Computed values

Q: What does G0W0 from r2SCAN (with r2SCAN's spin-orbit coupling added) give for SrZn3Ti4O12 (Im-3, #204)?
A: The theoretical least direct gap by G0W0 with spin-orbit coupling is 3.78 eV and the theoretical excess of the least direct gap over the band gap by G0W0 with spin-orbit coupling is 0.00 eV.

Q: What does G0W0 from r2SCAN (with r2SCAN's spin-orbit coupling added) give for ordered Sb2Te0.5Se2.5 (P2_1/c, #14)?
A: The theoretical least direct gap by G0W0 with spin-orbit coupling is 1.13 eV and the theoretical excess of the least direct gap over the band gap by G0W0 with spin-orbit coupling is 0.02 eV.